r2SCAN ΔSCF on r2SCAN+rVV10 geometries predicts that a Si atom (in SiH; bonded to H, and to 3 Ru of the surface) of the adsorbed product of the step SiH3* → SiH2* + H* (earlier: SiH4 dissociates at its bond to H) on pristine Ru(0001) (0.99 nm⁻² coverage) (remark: not checked against measurements; the product may have lower forms) has a shift in Si 2p3/2 core ionisation energy (binding energy plus adsorbate-free surface work function) relative to silicon attached to 4 H in SiH4 gas of -3.23 eV, an initial-state Si 2p3/2 CLS vs Si bonded to 4 H in SiH4(g), after adding Φ of the adsorbate-free surface of 0.89 eV and a Si 2p3/2 binding-energy shift due to final-state effects, relative to silicon bonded to 4 hydrogen atoms in gaseous SiH4, after adding the work function of the surface without adsorbates of -4.12 eV.

LDA on r2SCAN+rVV10 geometries gives a wurtzite GaN (0001) slab model (space group P63mc, 7 cation layers, no substrate) (uncovered surfaces) (remark: not checked against measurements; unsure, as the film's gap is nearly or fully closed in r2SCAN+rVV10) an E_vac at the face with positive polarisation charge referenced to E_vac at the face with negative polarisation charge of -2.27 eV.